First-principles data

- wurtzite magnesium telluride, (10-10) surface plane, 7.9 Å film: SevenNet-0 (machine-learned potential) surface energy 0.27 J/m²
- CaC2 (space group I4/mmm), (001) surface, 15.8 Å film: rVV10 (remark: doubtful: it includes the strain energy of another functional's geometry) surface energy 0.84 J/m²
- tungsten mononitride (space group P63mc), (10-10) surface plane, 7.5 Å film: MACE-MPA-0 (machine-learned potential) surface energy 1.59 J/m²
- Y2AlSnGe2 (space group C2/m), (1 0 0) surface plane, 20.8 Å film: GGA-PBE surface energy 1.05 J/m²
- PtCuAl4 (space group I422), (1 0 0) surface plane, 9.1 Å film: PET-MAD-S 1.6 (machine-learned potential) surface energy 1.59 J/m²
- PbGe (space group F-43m), (1 1 0) surface plane, 13.7 Å film: GGA-PBE surface energy 0.49 J/m²
- zircon-type thorium silicate, (1 1 0) surface plane, 12.6 Å film: MACE-MPA-0 (machine-learned potential) surface energy 1.11 J/m²
- WAl2 (space group Cmmm), (100) surface, 5.5 Å film: PET-OMat-S (machine-learned potential) surface energy 1.71 J/m²
- copper, (1 1 1) surface plane, 4.1 Å film: GGA-PBEsol surface energy 1.59 J/m² [experimental value: Cu (Fm-3m): mean surface energy = 1.75 J/m² (in ultra high vacuum or helium)]
- beta-thorium tetrachloride, (1 1 0) surface plane, 9.0 Å film: MACE-MPA-0 (machine-learned potential) surface energy 0.17 J/m²
- CuInSSe (space group P3m1), (11-20) surface plane, 8.0 Å film: MS2 (remark: doubtful: it includes the strain energy of another functional's geometry) surface energy 0.23 J/m²
- zinc germanium nitride (space group R3m), (11-20) surface plane, 4.8 Å film: SevenNet-l3i5+D3(BJ) (machine-learned potential) surface energy 1.62 J/m²